compound  space group  theory  result
C₈H₈O₂S₂  P1̄  r²SCAN+rVV10 shifted to the HSE06 gap  refractive index at 589 nm for light polarized at 30° to a 1.89; principal refractive index at 589 nm (31° from b) 2.00; principal refractive index at 589 nm (axis inclined 18° to c) 3.60
GaCsSe₃  P2₁/c  r²SCAN+rVV10 shifted to the HSE06 gap  refractive index at 589 nm for light polarized at 13° to a 2.23; refractive index n along [010] at λ = 589 nm 2.33; principal refractive index at 589 nm (axis inclined 29° to c) 2.48
TcAcNa₂N₄  Pmn2₁  r²SCAN shifted to the HSE06 gap  refractive index along the a axis at 589 nm 2.63; refractive index n along [010] at λ = 589 nm 2.42; nc(589 nm) 2.49
P₂S₃  Pmn2₁  r²SCAN+rVV10 shifted to the HSE06 gap  refractive index along the a axis at 589 nm 2.71; refractive index n along [010] at λ = 589 nm 2.31; nc(589 nm) 2.55
BaTeF  C2/m  r²SCAN+rVV10 shifted to the HSE06 gap  refractive index n along [010] at λ = 589 nm 2.18; principal refractive index at 589 nm (axis inclined 27° to c) 2.21; refractive index at 589 nm for light polarized at 40° to a 2.53
Sr₆N₃HCl₂  P3̄m1  r²SCAN shifted to the HSE06 gap  refractive index at 589 nm (E ⊥ c) 2.21; nc(589 nm) 2.25
MoW₂Se₆  P6̄m2  r²SCAN+rVV10 shifted to the HSE06 gap  refractive index at 589 nm (E ⊥ c) 4.62; nc(589 nm) 3.20
GaI₂Cl  P1̄  r²SCAN+rVV10 shifted to the HSE06 gap  refractive index at 589 nm for light polarized at 37° to a 1.96; refractive index at 589 nm for light polarized at 55° to a 2.02; principal refractive index at 589 nm (27° from b) 2.19
CuRbF₃  I4/mcm  r²SCAN shifted to the HSE06 gap  refractive index at 589 nm (E ⊥ c) 1.63; nc(589 nm) 1.68
Tm2Te4O11  C2/c  r²SCAN shifted to the HSE06 gap  principal refractive index at 589 nm (axis inclined 46° to c) 2.01; refractive index n along [010] at λ = 589 nm 2.16; refractive index at 589 nm for light polarized at 30° to a 2.27
C₈H₉ClN₄O  P1̄  r²SCAN+rVV10 shifted to the HSE06 gap  principal refractive index at 589 nm (axis inclined 53° to c) 1.53; refractive index at 589 nm for light polarized at 18° to a 1.90; principal refractive index at 589 nm (25° from b) 2.11
CaCs₂Br₃Cl  Immm  r²SCAN+rVV10 shifted to the HSE06 gap  refractive index along the a axis at 589 nm 1.69; refractive index n along [010] at λ = 589 nm 1.70; nc(589 nm) 1.71
Bi₄GeS₇  P3̄m1  r²SCAN+rVV10 shifted to the HSE06 gap  refractive index at 589 nm (E ⊥ c) 5.05; nc(589 nm) 4.37
TlSbO₃  P3̄1c  r²SCAN+rVV10 shifted to the HSE06 gap  refractive index at 589 nm (E ⊥ c) 2.17; nc(589 nm) 2.13
Cr₂NiO₆  P1̄  r²SCAN+U shifted to the HSE06 gap  nc(589 nm) 2.51; principal refractive index at 589 nm (12° from b) 2.56; refractive index n for 589 nm light polarised nearly normal to the b–c plane 2.60
YNdNBr₃  C2/m  r²SCAN+rVV10 shifted to the HSE06 gap  refractive index at 589 nm for light polarized at 21° to a 2.09; refractive index n along [010] at λ = 589 nm 2.14; principal refractive index at 589 nm (axis inclined 51° to c) 2.17
NbPaMn₂O₈  P1  r²SCAN+U shifted to the HSE06 gap  principal refractive index at 589 nm (28° from b) 2.37; principal refractive index at 589 nm (axis inclined 24° to c) 2.48; refractive index at 589 nm for light polarized at 63° to a 2.56
Sc₃Mn₃S₈  C2/m  r²SCAN shifted to the HSE06 gap  refractive index n along [010] at λ = 589 nm 2.68; refractive index at 589 nm for light polarized at 19° to a 2.55; principal refractive index at 589 nm (axis inclined 15° to c) 2.74
SrLa2TeO7  P21/c  r²SCAN shifted to the HSE06 gap  refractive index at 589 nm for light polarized at 5° to a 1.98; refractive index n along [010] at λ = 589 nm 1.98; n(589 nm) nearly ⊥ ab 1.99
CeSrTlCl₆  P3̄1c  r²SCAN+U shifted to the HSE06 gap  refractive index at 589 nm (E ⊥ c) 1.64; nc(589 nm) 1.61
BiSnCs  P6₃mc  r²SCAN shifted to the HSE06 gap + SOC  refractive index at 589 nm (E ⊥ c) 3.74; nc(589 nm) 3.21
C₃H₈N₁₀O  P1̄  r²SCAN+rVV10 shifted to the HSE06 gap  n(589 nm, E nearly ⊥ ac) 1.51; principal refractive index at 589 nm (axis inclined 18° to c) 1.82; refractive index at 589 nm for light polarized at 19° to a 1.84
LaTlNa₂F₈  Pmmm  r²SCAN shifted to the HSE06 gap  refractive index along the a axis at 589 nm 1.57; refractive index n along [010] at λ = 589 nm 1.55; nc(589 nm) 1.57
WLaN₃  Ama2  r²SCAN shifted to the HSE06 gap  refractive index along the a axis at 589 nm 2.90; refractive index n along [010] at λ = 589 nm 2.68; nc(589 nm) 2.72